crystal	symmetry	theory	CBM effective mass [mₑ]
tachyhydrite (CaMg₂Cl₆·12H₂O)	-	r²SCAN+rVV10	0.46
monoclinic Pr₂(C₂O₄)₃·6H₂O	P2₁/c	r²SCAN+rVV10	6.80